Calculated properties

| crystal | space group | functional | result | measured |
|---|---|---|---|---|
| diamond (C) | - | DFT-r2SCAN | G-modulus 548 GPa; E 1171 GPa | shear modulus 535 GPa (diamond, isotropic average), Young's modulus 1000 GPa (diamond, type IIa) |
| Bi2MgS4 | R-3m | HSE06+D3 | atomic volume 22.6 A^3/atom | - |